Crystal & Case & Functional & Remark & Δ_rH(298 K) [eV] \\
\hline
the reaction Ru(PF3)5(g) + 10 NH3(g) → Ru(s) + 5 N2(g) + 5 PH3(g) + 15 HF(g) & - & CCSD(T) with measured sublimation enthalpies & - & 13.98 \\
reaction MoO2I2(g) + 2 NH3(g) → Mo(s) + N2(g) + 2 H2O(g) + 2 HI(g) & - & CCSD(T) with measured sublimation enthalpies & - & 0.45 \\
reaction 3 MoBr4(g) + 7 SiHCl3(g) + H2(g) → Mo3Si(s) + 6 SiBr2Cl2(g) + 9 HCl(g) & - & ωB97M(2) with measured sublimation enthalpies and rev-vdW-DF2's formation energy of the solid & the same calculation in ωB97M-V missed its lab check & -2.61 \\
reaction Ir(MeCp)(cod)(g) + 75/2 O3(g) → Ir(s) + 14 CO2(g) + 75/2 O2(g) + 19/2 H2O(g) & cod: 1,5-cyclooctadiene & CCSD(T) with measured sublimation enthalpies & - & -138.72 \\